First-principles data

compound, space group, case, functional, remark, smallest-magnitude principal value of the ⁷³Ge hyperfine tensor [MHz], ⁷³Ge A-tensor principal component (second largest in magnitude) [MHz], principal component of A(⁷³Ge) with the largest absolute value [MHz]
diamond-cubic Ge, Fd-3m, "Cu on Ge's site, at the measured lattice, charge 0, spin 1/2, about Cs symmetry, nucleus: Ge with 4 Ge at 2.45 to 2.46 Å, 6.17 Å from the atom with the most spin, mean of 2 alike", HSE06, "probably depends on the cell's size; sensitive to the k-mesh; rough, as it's sensitive to the k-mesh; the isotropic part lacks core polarization", -1.13, -1.33, -7.46
beta-Si3N4, "P63/m, hexagonal", "C–Ge complex (C_Si–Ge_Si), charge -1, spin 1/2, about C1 symmetry, nucleus: Ge with 4 N at 1.81 to 1.88 Å, part of the defect, 3.02 Å from the atom with the most spin", HSE06, the isotropic part lacks core polarization, -74.5, -74.6, -81.9
zinc-blende Si0.5Ge0.5, -, "substitutional Ag on the Si site (Ag_Si), an ordered alloy, charge -1, spin 1, about C3v symmetry, nucleus: Ge with 4 Si at 2.39 to 2.40 Å, 6.12 Å from the atom with the most spin, mean of 3 alike", HSE06, the ground state is unsure; the isotropic part lacks core polarization, -2.56, -2.64, -4.55
monoclinic ZrO2, P21/c, "Ge on Zr's site next to a vacancy of O, charge +1, spin 1/2, on the O site with 3 Zr at a mean 2.09 Å, about C1 symmetry, nucleus: Ge with 4 O at 1.82 to 2.09 Å, part of the defect and with the most spin", HSE06, this charge is never the stable one; the isotropic part lacks core polarization, -876, -878, -919